Computed values

crystal & space group & system & method & mean distance from Pt to its 11 nearest neighbours [Å] & mean distance from Au to its 11 nearest neighbours [Å] \\
\hline
PtAuIn$_3$ & P2/c, #13 & superlattice with 2/2 periodicity & r²SCAN & 2.981 & 3.035 \\